DFT results

compound  space group  functional  result
brownmillerite Sr2In2O5  Ima2  PBE0  calculated smallest direct gap 3.012 eV
Y5Mn3Sb8  R-3m  PBEsol  calculated band gap 0.00 eV